Task: estimate the r2SCAN+rVV10 result for calcium carbodiimide (R-3m).
Answer: pressure coefficient of the mean refractive index 6.00 10⁻³ per GPa, largest longitudinal-mode acousto-optic figure of merit 2.50 10⁻¹⁵ s³/kg and maximum Brillouin figure of merit n⁷p²/(ρv) 535.4 10⁻⁹ m² s/kg

Task: estimate the r2SCAN's bands fitted to HSE06's (with spin-orbit coupling) result for ClSTl3 (C2/m).
Answer: bandgap of the input band structure (HSE06 with SOC) 0.62 eV

Task: estimate the hybrid DFT (HSE06) result for magnesium carbodiimide (P63/mmc) (remark: without LO-TO splitting).
Answer: highest Γ-point phonon frequency 2322 cm-1

Task: estimate the DFT (r2SCAN) result for CRu3Zr (Pm-3m).
Answer: ΔHf -0.37 eV/atom